Computed values

compound, case, method, remark, ZPE-uncorrected reaction energy (electronic energies only) [eV], "ΔG_rxn (200 °C, each gas at 1 bar) [eV]", "ΔG_rxn (300 °C, each gas at 1 bar) [eV]", "ΔG_rxn (400 °C, each gas at 1 bar) [eV]"
reaction Ir(acac)(CO)2(g) → Ir(s) + CH3C(O)CHCCH2(g) + 1/2 CO2(g) + 3/2 CO(g) + 1/2 H2O(g), acac: acetylacetonate, r²SCAN+rVV10//rev-vdW-DF2, "this method missed its lab check, putting depositions too far uphill", 2.88, 0.77, 0.37, -0.02